DFT (PBEsol) run on O₆Sr₂TiZr (space group I4/m, no. 87), [100], [001] shear strain component = +5.4% finished: mean nearest-neighbour distance = 2.093 Å, shortest bond length from O to its first coordination sphere = 1.952 Å, maximum first-shell bond length around oxygen = 2.093 Å
PBE+U run on F₁₈Li₆MnV₂ (space group P1, no. 1) finished: V/N = 11.2 Å³ per atom
DFT (r2SCAN) run on Ag₃CoIn₂O₆ (space group C2/m, no. 12) finished: mass density = 7.327 g/cc, mean nearest-neighbour distance = 2.014 Å, cell length a = 5.445 Å, b-axis lattice constant = 9.450 Å, cell length c = 6.498 Å, angle between the a and c axes of the conventional cell = 106.3 °
HSE06@PBE run on Ge₃N₈Si₃ (space group Pm, no. 6) finished: computed band gap = 4.58 eV
DFT (PBEsol) run on GeHfRh (space group P6̄2m, no. 189), -1% equibiaxial strain in (0001) (remark: doubtful) finished: strain energy Es = 2.066 meV/atom
rev-vdW-DF2 run on HfS₄Se₄Sn₂Zr (space group P3m1, no. 156) finished: cell length a = 3.741 Å, cell length c = 24.28 Å, mass density = 5.369 g/cc, mean nearest-neighbour distance = 2.643 Å
AM05 run on HfZrTi2O8 (space group Pmm2) finished: computed direct band gap = 2.167 eV
DFT (PBEsol) run on D022 niobium trialuminide (space group I4/mmm, no. 139) finished: V/N = 15.7 Å³ per atom
GW (G0W0 from PBE) run on orthorhombic sodium fluoroborate finished: computed direct band gap = 12.76 eV
non-SCC DFTB (tight binding) run on SiO₂ (silicon dioxide) (space group P6₃22, no. 182), at 2 GPa finished: min. optical phonon freq. at Γ (imag. as negative) = -30.51 cm⁻¹
DFT-LDA run on ZrTiO₄ (zirconium titanate) (space group R3̄m, no. 166) finished: E_form = -3.52 eV per atom [measured: ZrTiO4 (Pbcn): formation enthalpy = -3.4964 eV/atom (298 K)]
DFT (PBE) run on GaP (gallium(III) phosphide), freestanding sheet finished: EA = 4.11 eV
DFT (PBE) run on GePb (space group F4̄3m, no. 216) (remark: doubtful: it includes the strain energy of another functional's geometry) finished: total energy with respect to the I4̄m2 structure = -43.60 meV/atom
DFT (PBEsol) run on Cu₄GaIn₃O₈ (space group P2/m, no. 10), +3% [100] uniaxial strain (remark: doubtful) finished: direction-averaged hole mass mh (harmonic mean) = 2.675 mₑ
GLLB-SC run on CaCu₂O₄ (space group I4₁/a, no. 88), -4.5% (001) biaxial strain, out-of-plane dimension fixed finished: computed direct band gap = 1.704 eV
PET-OMat-S (machine-learned potential) run on Zr4LiAlC2 (space group P-6m2) finished: single-crystal elastic constant C44 = 12.57 GPa
DFT (PBE) run on B₂Hg₂O₅ (space group P1̄, no. 2) finished: V/N = 16.6 Å³ per atom
rVV10 run on ZnGe2HfO5 (space group P3m1) finished: Voigt–Reuss–Hill shear modulus = 15.31 GPa, VRH Young's modulus = 41.79 GPa, single-crystal elastic constant C11 = 180.1 GPa, single-crystal elastic constant C12 = 100.1 GPa, single-crystal elastic constant C13 = 18.87 GPa
PW91 run on BaPbSe₆V₂ (space group P6̄m2, no. 187), at 6 GPa finished: net magnetization = 0.10 μB/atom
DFT-LDA run on Mo₂SSe₃ (space group P3̄m1, no. 164), +1.5% equibiaxial strain in (0001) finished: computed direct band gap = 1.228 eV
AM05 run on Ge₂PdPt (space group Pmn2₁, no. 31), +1% [100] uniaxial strain finished: N(E) within ~0.2 eV of EF = 0.284 states/eV per atom
DFT (PBEsol) run on InGaAlP3 (space group Cm) finished: min. optical phonon freq. at Γ (imag. as negative) = 79.34 cm⁻¹
PET-OMat-S (machine-learned potential) run on Co₂GePt₂Si (space group Pm, no. 6) finished: E_form = -0.36 eV per atom
DFT-LDA run on C₂MoNbTa₂ (space group P3m1, no. 156) (remark: doubtful: it includes the strain energy of another functional's geometry) finished: E_form = -0.50 eV per atom